Computed values

Calculations on the reaction Ti(N(CH3)2)2(Cp)* → Ti(N(CH3)2)(Cp)* + N(CH3)2* on N/Ti-terminated TiN(100) with rev-vdW-DF2 yield a Ti-N separation at the saddle point for the dissociating bond of 3.61 Å, an absolute value of the transition-state imaginary frequency, frozen slab of 151 cm-1, a net atomic Bader charges summed over the adsorbate in the transition state of -0.40 e and a change in forward activation energy on including zero-point energy of -0.08 eV.

Calculations on the reaction CCHCHC* → CHCHC* + C* on Ru(0001) with r2SCAN+rVV10//rev-vdW-DF2 (remark: not checked against measurements) yield a ΔE<sub>rxn</sub> (species adsorbed separately) of 0.14 eV.

Calculations on B at the Ga position in ZnInGaO<sub>4</sub> (indium gallium zinc oxide) (R3m) (ordered structure, charge state +2, off-center B, free-carrier scattering neglected, defect concentration 1 × 10²⁰ cm⁻³, directionally averaged) with PBEsol (partly with r2SCAN force constants) + T-matrix and Boltzmann transport (remark: the same calculation in r2SCAN missed its lab check on dopants that give free carriers; the defect's scattering is probably a little low; the real, disordered material conducts heat much less well) yield a phonon thermal conductivity at 300 K with defect-induced force-constant changes but no mass difference of 15.5 W/(m·K).

With PBEsol ΔSCF on r2SCAN+rVV10 geometries, we obtain for a C atom (in CH3O3S; bonded to 3 H and S) of the adsorbed product of the step OH* + MeSO3H → O3SMe* + H2O on hydroxylated (-111) face of monoclinic-phase ZrO<sub>2</sub> bearing 4.5 bridging OH groups per square nanometer (adsorbed at an areal density of 0.75/nm²) (remark: not checked against measurements; the product may have lower forms) a C 1s CLS (ref.: C bonded to 3 H and S in MeSO3H gas) of -1.07 eV.

With PBEsol ΔSCF on r2SCAN+rVV10 geometries, we obtain for a Cl atom (in Cl3Hf; bonded to Hf; accepting an H bond from O; Cl-Hf 2.44 Å) of the adsorbed product of the step O-H* + HfCl4 → O-HfCl3* + HCl on hydroxylated α-Al2O3(0001), with 15.3 bridging OH per nm² (coverage 0.73 per nm²) (remark: not checked against measurements; the product may have lower forms) a Cl 2p3/2 core-level shift with respect to Hf-bound Cl in gaseous HfCl<sub>4</sub> of -3.65 eV.

Calculations on a complex of a native O interstitial and Ti at the Hf position in baddeleyite-type hafnia (0 charge state, on the oxygen site with 3 hafnium neighbors between 2.04 and 2.14 Å) with r2SCAN yield a Bader effective charge of an individual O atom at a distance of 1.2 Å from the defect center of -0.68 e, a Bader effective charge of an individual O atom at a distance of 1.4 Å from the defect center of -0.70 e, a Bader effective charge of an individual O atom at a distance of 1.9 Å from the defect center of -1.31 e, a Bader effective charge of an individual O atom at a distance of 2.1 Å from the defect center of -1.24 e, a Bader effective charge of an individual O atom at a distance of 2.2 Å from the defect center of -1.32 e and a Bader effective charge of an individual Hf atom at a distance of 2.5 Å from the defect center of 2.66 e.

Calculations on the ledge along [010] on the (100)-oriented surface of Al (aluminum) (Fm-3m) (Al atom coordinated by 9 atoms within 3.41 Å, non-reconstructed (401) vicinal with single-height steps separating terraces of width 8.0 Å) with PBEsol yield a displacement u<sub>⊥</sub> from the bulk lattice site (normal to the vicinal plane, positive outwards) of 0.13 Å and an average bond length change relative to bulk of 0.9 %.

Calculations on the reaction O-SiMe2(NMe2)* + H → O-SiMe2* + HNMe2 (ligand's removal by a hydrogen atom; following O-H* + SiMe2(NMe2)2 → O-SiMe2(NMe2)* + HNMe2; the grafted Si is bonded to one O of the surface) on SiO<sub>2</sub>(101) surface (α-cristobalite) bearing 4.9 OH/nm² as single silanols (1.63 nm² surface cell) with HSE06-D3(BJ)//r2SCAN+rVV10 (remark: not checked against measurements) yield an adsorption energy of the reactant before it reacts (negative values mean binding) of -0.04 eV and an energy of the separated products relative to the separated reactants of 0.36 eV.

Calculations on gaseous Ir(NH2)⁺ (quartet, cation of: amidoiridium) with ωB97X-D3(BJ) yield a vibrational zero-point energy of 0.671 eV.

With r2SCAN, we obtain for an O atom (of a hydroxyl; neighbours In at 2.12 Å (which has 6 O), In at 2.31 Å (6 O); H at 0.988 Å; 0.99 Å from the defect) at interstitial H (charge -1; as a hydroxyl; nearest metals In at 2.6 Å, In at 2.6 Å, In at 2.8 Å, In at 2.9 Å and In at 3.0 Å) in In<sub>2</sub>O<sub>3</sub> in the amorphous phase (remark: such values missed their lab check; a learned potential made the glass; it may ionize in a larger cell; metals trap two of the electrons, and in HSE06 such forms are almost never as stable as charge +1; includes a lasting rearrangement of the glass) a ¹⁷O quadrupolar coupling constant C_Q of -3.90 MHz and a η<sub>Q</sub> of 0.71.

Calculations on one F atom replacing one O atom in amorphous In-Zn oxide (In:Zn atomic ratio 1:3) (site-averaged value) with HSE06 (remark: a learned potential made the glass; not checked against measurements; the sites that gave a value needn't be typical) yield an O vacancy filling energy relative to ½F<sub>2</sub> (q = 0 empty, q = +1 filled, E<sub>F</sub> at the CBM, negative if exothermic) of -4.57 eV and an O vacancy filling energy relative to ½F<sub>2</sub> (q = +2 empty, q = +1 filled, E<sub>F</sub> at the CBM, negative if exothermic) of -4.12 eV.

Calculations on an isolated system of one neutral cadmium atom and one neutral platinum atom (b = 0 trajectory on the lowest electronic state found, as a function of relative translational energy) with scalar-relativistic MP2 (remark: not checked against measurements; lacks spin-orbit coupling, which matters here) yield a distance of closest approach at 1 eV of 1.989 Å, a distance of closest approach at 3 eV of 1.896 Å, a distance of closest approach at 10 eV of 1.726 Å, a distance of closest approach at 30 eV of 1.514 Å and a distance of closest approach at 100 eV of 1.247 Å.

Calculations on gaseous HfCl3(NHMe) (name: trichloro(methylamido)hafnium) with ωB97M-V//ωB97X-D3(BJ) yield a N 2p component of the MO emptied upon vertical ionization of 70 %, a H 1s component of the MO emptied upon vertical ionization of 9 %, a Cl 3p component of the MO emptied upon vertical ionization of 8 %, a Hf 5d component of the MO emptied upon vertical ionization of 8 % and an rms radius of the hole orbital for vertical ionization of 1.6 Å.

With r2SCAN, we obtain for wurtzite AlN with 16.7% Sc on the cation sublattice ((0001) film, +2% biaxial strain, Al<sub>40</sub>Sc<sub>8</sub>N<sub>48</sub> SQS cell, homogeneous polarization switching via the h-BN-like structure) (remark: the same calculation in r2SCAN+rVV10 missed its lab check; real films switch at far lower fields) an ideal coercive field from the steepest point of the switching energy profile, forward of 22.3 MV/cm and a backward intrinsic coercive field (maximum-slope estimate from the switching path) of 22.2 MV/cm.

Calculations on an epitaxial Mo film lattice-matched in plane to bare W-terminated WC(0001) with r2SCAN+rVV10 (remark: this method missed its lab check on wetting) yield a ΔE<sub>f</sub> (ML 1) per atom vs. unstrained bulk metal, negative for wetting of 0.42 eV, a ΔE<sub>f</sub> (ML 2) per atom vs. unstrained bulk metal of 0.10 eV, a ΔE<sub>f</sub> (ML 3) per atom vs. unstrained bulk metal of 0.31 eV, an areal energy cost of depositing the first monolayer from the bulk metal (negative if favorable) of 0.92 J/m² and a binding energy per atom of the first monolayer relative to free atoms (positive = bound) of 5.57 eV.

Calculations on amorphous indium gallium zinc oxide with an atomic ratio of In:Ga:Zn = 2:1:1 (pristine, quenched model 3) with LAK ΔSCF on r2SCAN geometries (remark: such values missed their lab check; a learned potential made the glass) yield an offset of the average oxygen 1s minus indium 3d binding-energy difference from the crystalline In<sub>2</sub>O<sub>3</sub> value of -0.03 eV, a Δ[E<sub>B</sub>(O 1s) − E<sub>B</sub>(Ga 2p)] (mean binding energies, relative to crystalline β-Ga<sub>2</sub>O<sub>3</sub>) of -0.42 eV and an offset of the average oxygen 1s minus zinc 2p binding-energy difference from the crystalline ZnO value of -0.54 eV.

Calculations on substitutional CH<sub>3</sub> on the N site in a freestanding h-BN monolayer with HSE06 (remark: the same atoms are lower as another defect; depends on the cell's size; a lower bound, as the guest's own compounds aren't counted; not checked against measurements) yield a charge-neutral formation energy, B-rich limit, C from graphite, H from the H<sub>2</sub> molecule of 0.75 eV and a charge-neutral formation energy, N-rich limit, C from graphite, H from the H<sub>2</sub> molecule of 3.42 eV.

Calculations on F atom transfer from adsorbed AlFI to the Al-terminated Al<sub>3</sub>Ta(110) surface, leaving AlI* with optB88-vdW//rev-vdW-DF2 (remark: the same calculation in rev-vdW-DF2 missed its lab check) yield an activation energy (E<sub>a</sub>) relative to the adsorbed reactant state of 0.67 eV.

With PBEsol, we obtain for Cl substituting for Ti at the (131) twin boundary in C54 TiSi2 (one solute atom per 0.73 nm², with a the shortest axis and c the longest) (remark: not checked against measurements; the solute relaxes over 1 Å off that site) a ΔE<sub>seg</sub> for the lowest-energy segregation site, bulk TiSi<sub>2</sub> substitutional reference (negative = attractive) of -1.23 eV.

With r2SCAN+rVV10, we obtain for wurtzite Al<sub>0.67</sub>Sc<sub>0.33</sub>N with 16.7% La on the cation sublattice ((0001) film, equibiaxial strain -1%, one SQS realization, cell contents Al<sub>24</sub>Sc<sub>16</sub>La<sub>8</sub>N<sub>48</sub>) (remark: not checked against measurements) a c-axis longitudinal acoustic velocity with piezoelectric stiffening of 7.44 km s⁻¹.

Calculations on gaseous CClI2 (name: chlorodiiodomethyl radical) with ωB97M-V//ωB97X-D3(BJ) yield a C 2p component of the MO emptied upon vertical ionization of 48 %, an I 5p component of the MO emptied upon vertical ionization of 32 %, a Cl 3p component of the MO emptied upon vertical ionization of 14 %, a fraction of the vertically ionized orbital outside the occupied free-atom shells of 4 % and an rms radius of the hole orbital for vertical ionization of 1.9 Å.

With PBEsol, we obtain for interstitial Cu at the Σ7 (321)[-111] symmetric tilt grain boundary in diamond-cubic Si (q = 0, areal solute density of 1 per 1.66 nm²) (remark: not checked against measurements) a ΔE<sub>seg</sub> for the lowest-energy segregation site, bulk Si interstitial reference (negative = attractive) of -0.41 eV.

Calculations on an O atom (in CO; bonded to C) of reacted Co(CO)3(NO) (split into C2CoNO3 (on Al and Ru) and CO (on Ru)) on clean (110) surface of RuAl (adsorbed at an areal density of 1.00/nm²) with PBEsol ΔSCF on r2SCAN+rVV10 geometries (remark: not checked against measurements; other products may be lower) yield a ΔBE(O 1s) vs. O bonded to C in Co(CO)<sub>3</sub>(NO)(g) (adsorbate-free surface work function Φ added) of -3.50 eV.

With rev-vdW-DF2, we obtain for the reaction IrH(PF3)2* → Ir(PF3)2* + H* on Ir(111) an Ir-H separation at the saddle point for the dissociating bond of 2.32 Å, an absolute value of the transition-state imaginary frequency, frozen slab of 145 cm-1, a net atomic Bader charges summed over the adsorbate in the transition state of -0.04 e and a change in forward activation energy on including zero-point energy of -0.03 eV.

With rev-vdW-DF2, we obtain for the reaction Nb(N(CH3)2)* → Nb* + N(CH3)2* on Si-terminated NbSi2(10-12) a Nb-N separation at the saddle point for the dissociating bond of 3.98 Å, an absolute value of the transition-state imaginary frequency, frozen slab of 81 cm-1, a net atomic Bader charges summed over the adsorbate in the transition state of -0.06 e and a change in forward activation energy on including zero-point energy of 0.01 eV.

Calculations on indium at the Σ9 (114)[1-10] symmetric tilt grain boundary in bcc molybdenum (one segregated atom for every 0.84 nm² of boundary) with r2SCAN (remark: this method missed its lab check) yield a min E<sub>seg</sub> vs. substitutional solute in bulk Mo (E<sub>seg</sub> < 0: segregation favored) of -1.45 eV.

With B2GP-PLYP-D3(BJ)//ωB97X-D3(BJ), we obtain for the gas-phase dissociative electron attachment e⁻ + ZnCl(Me-amd) → Zn(Me-amd) + Cl⁻ (Me-amd: N,N'-dimethylacetamidinato) (remark: not checked against measurements) a reaction threshold energy from thermochemistry at 0 K of 1.11 eV.

Calculations on an isolated system of one neutral fluorine atom and one neutral platinum atom (lowest state found, φ defined by V(r) = (Z_1Z_2e²/4πε_0r)φ(r)) with scalar-relativistic r2SCAN (remark: not checked against measurements) yield a Coulomb screening function at an internuclear distance of 0.25 Å of 0.167, a Coulomb screening function at an internuclear distance of 0.3 Å of 0.129, a Coulomb screening function at an internuclear distance of 0.35 Å of 0.100, a Coulomb screening function at an internuclear distance of 0.4 Å of 0.0795, a Coulomb screening function at an internuclear distance of 0.45 Å of 0.0640 and a Coulomb screening function at an internuclear distance of 0.5 Å of 0.0517.

Calculations on the gas-phase dissociative electron attachment e⁻ + Zr(OtBu)2 → Zr(OtBu)⁻ + OtBu with PBE0-D3(BJ)//ωB97X-D3(BJ) (remark: not checked against measurements) yield a reaction threshold energy from thermochemistry at 0 K of 4.51 eV.

With r2SCAN on HSE06 geometries, we obtain for a silicon–nitrogen divacancy in β-silicon nitride (charge 0, spin 1/2, on the N site with 3 Si at a mean 1.73 Å, about Cs symmetry, nucleus: N with 3 Si at 1.70 to 1.75 Å, 2.7 Å from the atom with the most spin, mean of 2 alike) a C<sub>Q</sub>(¹⁴N) of -2.18 MHz and a spin density integrated over the atom's Voronoi cell of 0.047 electrons.

With PBEsol, we obtain for antiperovskite Y3TlC (Pm-3m) (r2SCAN structure) (remark: its Fermi surface is small, so slight doping could change this greatly) a resistivity–mean free path product, constant-λ approximation of 365 ×10⁻¹⁶ Ω m².

Calculations on gaseous Ti(OiPr)2⁺ (doublet, cation of: diisopropoxotitanium) with ωB97X-D3(BJ) yield a Hirshfeld charge q(Ti) of 0.99 e, a Hirshfeld charge on each isopropoxo ligand of 0.00 e, a Hirshfeld N<sub>α</sub> − N<sub>β</sub> for the Ti atom of 1.01 and a Hirshfeld spin population on each isopropoxo ligand of 0.00.